Q: What does transition-state theory on HSE06-D3(BJ)//r2SCAN+rVV10 give for the reaction O-H* + HfCpCl3 → O-HfCl3* + CpH (HfCpCl3 = trichloro(cyclopentadienyl)hafnium) at a full inhibitor layer of (dimethylamino)trimethylsilane (bound by SiMe3(NMe2) + H* → SiC3H9* + C2H7N; 2.8 per nm²) on amorphous SiO₂ surface bearing 4.1 OH groups per nm² (supercell area 1.45 nm², p_gas = 10 Pa) (remark: not checked against measurements; a higher saddle may lie on the way; one patch of a glass that a learned potential made; the slab has a lower form; with estimated vibrations)?
A: The log10 of net reaction events per site per second at 150 °C, disregarding competing reactions is -30.9, the log10 of net reaction events per site per second at 250 °C, disregarding competing reactions is -25.5 and the log10 of net reaction events per site per second at 350 °C, disregarding competing reactions is -21.8.